DFT results

(100) BaCs₂I₄ surface (C2/m, No. 12), 13.4 Å slab by r2SCAN meta-GGA -> CBM depth below vacuum 1.5 eV
MgHN (Ama2), (110) surface, 8.8 Å film by HSE06 hybrid DFT -> CBM depth below vacuum 2.0 eV